* amorphous InGaZnO4 (cooled at 3 K/ps), O atom (of a hydroxyl; neighbours In at 2.19 Å (which has 6 O), In at 2.21 Å (6 O), In at 2.26 Å (6 O); H at 1.021 Å; 1.02 Å from the defect) at interstitial H (charge +1; as a hydroxyl; nearest metals Ga at 2.5 Å, Ga at 2.6 Å, In at 2.6 Å, In at 2.7 Å and In at 2.7 Å), 1 eV broadening, energy scale calibrated to ZnO's measured peak: r²SCAN with half a core hole (remark: such values missed their lab check; a learned potential made the glass) O K-edge XANES onset energy at σ = 0.25 Mb 532.64 eV, absorption-weighted mean photon energy ⟨E⟩ at the O K edge from 528 to 548 eV 540.19 eV, location of the 1st of 4 maxima in the O K-edge absorption cross-section 534.4 eV, energy of the 2nd of 4 maxima in the oxygen K-edge X-ray absorption spectrum 538.8 eV, energy position of peak 3 of 4 in the O K-edge absorption spectrum 542.0 eV, position of the 4th of 4 absorption peaks at the O K edge 546.7 eV
* [B(OH)3](aq), trigonal planar, singlet: B3LYP-D4/C-PCM with 12 explicit outer waters mean B–O(hydroxo) distance 1.372 Å, mean number of solute–H···OH₂ hydrogen bonds to the outer waters 3, mean number of HOH···solute hydrogen bonds from the outer waters 3
* hydrogen-terminated silicon (111) with one hydrogen atom on every surface atom, band of the bend of SiH bonded to three Si (mixed with the symmetric Si-C stretch of CH3 bonded to Si; 9 modes per cell) at the reacting site after the step Si-H* + SiMe3(NMe2) → Si-SiMe3* + HNMe2, A_cell = 1.2 nm²: GGA-PBEsol (remark: not checked against measurements; the product may have lower forms) out-of-plane IR intensity per cell 4.7 km/mol
* rs-AlN with 25 cation% Y, relaxed lattice parameters and positions (zero stress), one Al36Y12N48 SQS, no configurational averaging: r²SCAN (remark: the same calculation in r2SCAN+rVV10 missed its lab check) ΔE relative to wurtzite 381.5 meV per formula unit
* α-cristobalite SiO2(101) with a single-silanol density of 4.9 nm⁻², reaction O-H* + SiHCl3 → O-SiCl3* + H2 (first ligand exchange), lateral cell size 1.63 nm²: transition-state theory on HSE06-D3(BJ)//r²SCAN+rVV10 with a CCSD(T) cluster correction (remark: r2SCAN+rVV10 missed its lab check on barriers) log10 of the reaction rate per free site (s⁻¹) from the gas phase at 1 Torr and 100 °C -14.6, log10 of the reaction rate per free site (s⁻¹) from the gas phase at 1 Torr and 200 °C -11.4, log10 of the reaction rate per free site (s⁻¹) from the gas phase at 1 Torr and 300 °C -9.3, log10 of the reaction rate per free site (s⁻¹) from the gas phase at 1 Torr and 400 °C -7.7, log10 of the rate constant (s⁻¹) for reaction from the adsorbed state at 100 °C -9.4, log10 of the rate constant (s⁻¹) for reaction from the adsorbed state at 200 °C -5.0
* reaction Ru(acac)2(CO)2(g) + 2 BH3(g) → Ru(s) + 2 BH2OC(CH3)(CHC(CH3)(O))(g) + 1/2 C2H4(g) + CO2(g), acac: acetylacetonate: optB88-vdW//rev-vdW-DF2 (remark: this method missed its lab check, putting depositions too far uphill) ΔE_elec of reaction -3.80 eV, reaction free energy at 200 °C with each gas at 1 bar -3.86 eV, reaction free energy at 300 °C with each gas at 1 bar -3.91 eV, reaction free energy at 400 °C with each gas at 1 bar -3.95 eV
* Ca3O7Ti2 in Cmc21, No. 36: r²SCAN+rVV10 with PBEsol's Born charges and ε∞ (remark: this method missed its lab check; the cell is polar, so this may be a frozen ferroelectric's response) static dielectric constant κ (at 0 K) 71
* polar orthorhombic (Pca21) HfO2 with Ca on 3.12% of the cation sites and compensating vacancies on 1.56% of the O sites, (111) film at +2% biaxial strain, one quasi-random Hf31CaO63 cell, uniform polarization reversal with the polar and spacer layers swapping roles: LDA (remark: the same calculation in r2SCAN+rVV10 missed its lab check; another path to the same state is lower; real films switch at far lower fields) homogeneous-switching coercive field from the path's steepest slope, forward 17.3 MV/cm, ideal coercive field from the steepest point of the switching energy profile, backward 13.7 MV/cm
* CH3N(CH3)CH2CN(CH3)CH3* dissociation to CH3N(CH2)CH2CN(CH3)CH3* + H* at the (111) surface of nickel: RPBE//rev-vdW-DF2 activation energy (Ea) relative to the adsorbed reactant state 0.94 eV
* OH-terminated m-HfO2(001) (7.6 bridging OH nm⁻²), surface Hf atom (bonded to 6 O, and to N of the adsorbate; 0.9 Å below the adsorbate-free surface's top heavy atom) beside the adsorbed product of the step O-H* + O-Hf(NEtMe)3* → (O)2Hf(NEtMe)2* + HNEtMe (earlier: Hf(NEtMe)4 binds at O-H and loses NEtMe as HNEtMe), θ = 0.95 nm⁻²: r²SCAN ΔSCF on r²SCAN+rVV10 geometries (remark: its lab check passed, but had no case like this; its calibration, in a metal, may not carry over; the product may have lower forms; less sure for a transition metal in a compound) Hf 4f7/2 core ionization energy (relative to the vacuum level of the surface with no adsorbate, calibrated using one experimental peak) 21.33 eV
* β-Si3N4 in P63/m, Sc on Si's site, charge -1, atom: Si with 4 N at 1.66 to 1.75 Å, 3.0 Å from the defect: r²SCAN ΔSCF (remark: such values missed their lab check; the frozen core may make Si's shifts 10 to 20% too large) ΔEB(Si 2p) relative to the perfect crystal -0.86 eV, initial-state Si 2p binding-energy shift with respect to the pristine crystal -0.84 eV, final-state relaxation contribution to the Si 2p BE shift from the perfect-lattice value -0.02 eV
* NiSi (nickel monosilicide) in Pnma, No. 62, freestanding 3.06-nm-thick (001)-oriented thin film, slab of 44 atomic planes cleaved to leave Si 0.59 Å above the underlying Ni plane on each face, conduction along [010] at 300 K: PBEsol on rescaled r²SCAN geometries (remark: not checked against measurements; a slightly lower magnetic state may exist) ballistic conductance per unit width 20.6 G₀/nm, conductance per unit cross-section in the ballistic limit 0.522 ×10¹⁵ S/m², ratio of ballistic conductance per cross-sectional area to that of the bulk 0.903, conductivity ratio σ/σ_bulk assuming equal, constant relaxation times 0.777
* the reaction SiF3N(CH3)2* → SiF2N(CH3)2* + F* on Si-terminated NiSi2(111): rev-vdW-DF2 (remark: DFT didn't follow the whole path) length of the breaking Si-F bond in the transition state 1.62 Å, abs(ν_imag) at the TS, rigid slab 100 cm⁻¹, transition-state net Bader charge of the adsorbate -0.35 e, zero-point energy contribution to the forward activation barrier 0.00 eV
* the reaction AlH3(N(CH3)3)* → AlH2(N(CH3)3)* + H* on Ir(111): RPBE//rev-vdW-DF2 (remark: it probably has a faster way to split) activation energy (Ea) relative to the adsorbed reactant state 0.12 eV, transition-state energy referenced to the vapor-phase reactant -3.21 eV
* N in place of one W atom 4.4 Å below the W(110) surface, N relaxes off the site: rev-vdW-DF2 (remark: this method missed its lab check on pure metals) formation energy of substitutional N at the W site relative to NH3(g) − 3/2 H2(g) and W(s) 2.82 eV
* bare Cu(111), one impact of a neutral 5 eV H atom, incident along the normal, aimed at a point 0.1 Å from the highest Cu atom, on a line that passes 0.10 Å from Cu at the top and 1.36 Å from Cu 2.1 Å below the top, slab at 0 K, depths below the host's highest atom, negative above it: r²SCAN molecular dynamics (remark: the total energy wasn't well conserved; one trajectory, not a mean; leaves out the loss to the electrons, which may be larger) projectile kinetic energy at 10.3 fs 5.87 eV